Computed values

4H-carborundum, Nb incorporated on the C sublattice (NbC), 4H polytype, quasi-cubic (k) C site, charge +2, 1 unpaired electron, Nb relaxed off the site, no free-carrier scattering, 1e20 defects/cm³; HSE06 (partly with r2SCAN force constants) + T-matrix and Boltzmann transport (remark: the same calculation in r2SCAN missed its lab check on dopants that give free carriers; the defect's scattering is probably a little low; leaves out scattering by the defect's spin or reorientation; from a small supercell, whose images affect the defect strongly); mean defect-induced phonon scattering rate at 2 THz: 1.1 ns⁻¹; mean defect-induced phonon scattering rate at 3 THz: 8.8 ns⁻¹; mean defect-induced phonon scattering rate at 4 THz: 110 ns⁻¹; mean defect-induced phonon scattering rate at 6 THz: 190 ns⁻¹; mean defect-induced phonon scattering rate at 8 THz: 210 ns⁻¹; mean defect-induced phonon scattering rate at 12 THz: 230 ns⁻¹